Simulation summary

Crystal, Space group, Case, Method, Remark, Result, lab value
Hf₄Ir₂Pd₂Sn₂SbAs(010) slab, C2, -, r2SCAN, may be polar, specific surface energy 1.86 J m⁻², -
actinium selenide AcSe, Fm-3m, (100) facet, r2SCAN+rVV10, -, work function 2.14 eV, -
tungsten nitride W₂N₃, P-31m, -, r2SCAN, -, magnetic moment 0.00 μ_B/atom, -
MgAl2Te4, Aem2, (100) surface, r2SCAN+rVV10, -, specific surface energy 0.55 J m⁻², -
monoclinic GaAlO₃, C2/m, -, r2SCAN, -, volume per atom 10.0 Å^3/atom, -
V₃As₂O₉, P4bm, "neutral As vacancy defect, As-rich chemical potentials", r2SCAN+U, -, formation energy E_f 2.21 eV, -
PO2, Pnma, -, HSE06+D3, -, formation energy -1.93 eV per atom, -
Ru3OsSi4, Im-3m, -, r2SCAN, -, volume per atom 12.4 Å^3/atom, -
Eu3Al2Si3O12, Ia-3d, -, HSE06, -, calculated band gap 1.32 eV, -
Rh2TiAl, I4/mmm, (213) surface, r2SCAN, -, specific surface energy 2.20 J m⁻², -
Hf-Zr-Os-In compound HfZrOsIn₂, I4mm, -, r2SCAN, -, volume per atom 20.8 Å^3/atom, -
cesium niobium oxide CsNbO₃, Pbcm, -, HSE06, -, calculated smallest direct gap 5.62 eV; calculated band-gap energy (incl. SOC) 5.61 eV, -
nickel scandium sulfide NiSc₂S₃, C2/c, -, r2SCAN, -, density 3.63 g/cm3; cohesive energy per atom 5.25 eV per atom, -
Ni₄GeSi₇, P-43m, interstitial H atom, r2SCAN, -, binding energy of a single interstitial H atom -1.67 eV; change in cell volume induced by one extra hydrogen atom 2.4 Å3; change in total cell magnetisation on addition of one hydrogen atom 0.00 μB, -
Rb2NaGdH6, Fm-3m, -, "r2SCAN+U, at the ground state's structure", -, estimated depth of the Ce³⁺ 5d level below the conduction band edge 0.48 eV, -
HfTaTe, P4/nmm, (001) surface, r2SCAN+rVV10, -, work function 4.06 eV, -
iridium molybdenum oxide IrMo₂O₆, P4₂/mnm, -, r2SCAN, -, largest atomic magnetic moment 0.29 μB; saturation magnetization 0.12 T; absolute DOS spin polarization at E_F 96 %; FM stabilisation energy against the most favourable competing order 5.7 meV per magnetic atom, -
ScNiB3, P3m1, (0001) surface, r2SCAN, -, adsorption energy of intact H₂O (r²SCAN) -0.46 eV, -
WMo2O6, I4/m, -, r2SCAN+U, -, average surface energy of the equilibrium crystal shape 0.92 J m⁻²; largest {hkl} Wulff area fraction 30 %; flatness of the crystal's equilibrium form 1; elongation ratio of the Wulff shape 1.53; sphericity of the equilibrium crystal shape 0.93; 5 nm particle formation energy -1.890 eV per atom, -
Zn₈Ga₄TaSb₃N₁₆, P1, N vacancy defect, a hydrogen-like model (on r2SCAN's band mass), a hydrogen-like estimate, DD-RSH-CAM donor ionization energy 0.02 eV; depth of the deepest anion vacancy level from the nearest band edge (DD-RSH-CAM) 0.02 eV, -
Ba₂PbO₂(SO₄), Cmc2₁, (130) facet, r2SCAN, perhaps lowered by a distortion, specific surface energy 0.36 J m⁻², -
BaLa2O4, Pnma, -, r2SCAN, -, formation energy -3.43 eV per atom, -
Mg₆Cr₂RhV₉O₂₄(011) slab, C2/m, -, r2SCAN, "on (011), next to Rh", "ΔE‡_diss(CH₄*, r²SCAN) 0.22 eV; transition-state (TS) energy for CH₄ splitting at the r2SCAN level -0.35 eV; r2SCAN dissociative adsorption energy of CH₄ (adjacent fragments) -0.73 eV", -
Ti-Co-Ga compound Ti₃Co₄Ga, R-3m, -, r2SCAN, -, shear modulus G 103 GPa; elastic modulus 257 GPa, -
chalcopyrite CuInSe₂, I-42d, -, r2SCAN, -, density 5.68 g/cm3; cohesive energy per atom 3.40 eV per atom; DOS at E_F 0.002 per eV per atom, "density = 5.77 g/cm³ (chalcopyrite), cohesive energy = 3.239 eV per atom (heat of atomization)"
Nb-Ir compound Nb₃Ir₅, I4/mmm, -, BEEF-vdW, -, formation energy -0.56 eV per atom, -
Fe-Pt-Zn compound FePt₂Zn, I4/mmm, -, r2SCAN, -, largest atomic magnetic moment 3.44 μB; saturation magnetization 0.82 T; absolute DOS spin polarization at E_F 7 %; FM stabilisation energy against the most favourable competing order 101 meV per magnetic atom, -
Ca₃GeSe₂S₂, Cc, -, r2SCAN, -, formation energy -1.83 eV per atom, -
Cs2Sc12Ge3S12, C2/m, -, r2SCAN, -, surface energy for the energetically favored orientation and termination 0.25 J m⁻², -
barium magnesium tantalum nitride BaMgTaN₃, Cmcm, -, r2SCAN, -, volume per atom 14.7 Å^3/atom, -
Cs₂SiF₆, Fm-3m, -, r2SCAN, -, shear modulus G 7 GPa; elastic modulus 19 GPa, -
Na₂ZnH₂Te, Cmc2₁, -, r2SCAN+rVV10, -, calculated band gap 2.34 eV, -